{"compound": "GeSb2Se4", "system": "two-dimensional crystal, -0.75% biaxial strain in its plane", "method": "LDA", "remark": "doubtful", "electron affinity (EA) [eV]": 4.69}